Computed values

Calculations on Cr2O2BrF (space group Pmm2) with r²SCAN+U+rVV10 yield an in-plane hole effective mass of 0.94 mₑ, a hole density-of-states effective mass of 2.2 mₑ, a N_V (300 K) of 8.3e+19 cm^-3, a VB1–VB2 splitting in the spin channel of the VBM of 0.51 eV and a magnitude of the VBM offset between spin channels of 0.42 eV.
Calculations on NpSn2Cl8 (space group C2/m) with r²SCAN+rVV10 yield an in-plane hole effective mass of 2.5 mₑ, a hole density-of-states effective mass of 2.1 mₑ, a N_V (300 K) of 7.5e+19 cm^-3, a VB1–VB2 splitting in the spin channel of the VBM of 0.13 eV and a magnitude of the VBM offset between spin channels of 0.31 eV.
With r²SCAN+U+rVV10, we obtain for Sn2MoF8 (space group P-1) an in-plane hole effective mass of 4.5 mₑ, a hole density-of-states effective mass of 4.4 mₑ, a N_V (300 K) of 2.3e+20 cm^-3, a VB1–VB2 splitting in the spin channel of the VBM of 0.09 eV and a magnitude of the VBM offset between spin channels of 0.26 eV.
With r²SCAN+rVV10, we obtain for ScCmCl6 (space group C2) an in-plane hole effective mass of 5.0 mₑ, a hole density-of-states effective mass of 1.8 mₑ, a N_V (300 K) of 6.3e+19 cm^-3, a VB1–VB2 splitting in the spin channel of the VBM of 0.10 eV and a magnitude of the VBM offset between spin channels of 0.55 eV.
With r²SCAN+rVV10, we obtain for CrSbSe3 (space group P2_1/m) an in-plane hole effective mass of 0.55 mₑ, a hole density-of-states effective mass of 0.41 mₑ, a N_V (300 K) of 6.5e+18 cm^-3, a VB1–VB2 splitting in the spin channel of the VBM of 0.89 eV and a magnitude of the VBM offset between spin channels of 0.10 eV.
Calculations on PuSI (space group Pmmn) with r²SCAN+rVV10 yield an in-plane hole effective mass of 0.50 mₑ, a hole density-of-states effective mass of 0.49 mₑ, a N_V (300 K) of 8.7e+18 cm^-3, a VB1–VB2 splitting in the spin channel of the VBM of 0.46 eV and a magnitude of the VBM offset between spin channels of 1.72 eV.
With r²SCAN+U+rVV10, we obtain for TiICl2 (space group P-1) an in-plane hole effective mass of 4.6 mₑ, a hole density-of-states effective mass of 4.6 mₑ, a N_V (300 K) of 2.5e+20 cm^-3, a VB1–VB2 splitting in the spin channel of the VBM of 0.00 eV and a magnitude of the VBM offset between spin channels of 0.67 eV.
With r²SCAN+rVV10, we obtain for NpBr4 (space group C2/m) an in-plane hole effective mass of 4.1 mₑ, a hole density-of-states effective mass of 4.3 mₑ, a N_V (300 K) of 2.2e+20 cm^-3, a VB1–VB2 splitting in the spin channel of the VBM of 0.03 eV and a magnitude of the VBM offset between spin channels of 0.31 eV.
Calculations on PuO2(SeO3) (space group P2_1/m) with r²SCAN+rVV10 yield an in-plane hole effective mass of 4.2 mₑ, a hole density-of-states effective mass of 3.9 mₑ, a N_V (300 K) of 1.9e+20 cm^-3, a VB1–VB2 splitting in the spin channel of the VBM of 0.00 eV and a magnitude of the VBM offset between spin channels of 0.17 eV.